First-principles data

non-crystalline InGaZnO4 formed by cooling at 270 kelvin per picosecond, O atom (bonded to 2 In and 1 Ga; 3.42 Å from the defect) at an O vacancy (charge 0; the missing O was bonded to 1 In, 1 Ga and 1 Zn; nearest metals Ga at 1.6 Å, In at 2.4 Å, Zn at 2.5 Å, Zn at 2.8 Å and In at 3.0 Å)
functional: r2SCAN
remark: not checked against measurements; a learned potential made the glass; it may ionize in a larger cell; with the core hole its sign may differ
initial-state O 1s binding-energy shift (relative to its element's mean in the defect-free film): -0.30 eV
initial-state O 1s binding-energy shift (relative to the same atom without the defect): 0.17 eV

α-cristobalite SiO2(101) with 4.9 single silanols per nm², band of the symmetric C-H stretch of CH3 bonded to C (3 modes per cell) at the reacting site after the step O-H* + Hf(NEtMe)4 → O-Hf(NEtMe)3* + HNEtMe, 1.6 nm² cell
functional: r2SCAN+rVV10
remark: not checked against measurements; the product may have lower forms
infrared intensity (per cell, field normal to the surface): 4.9 km/mol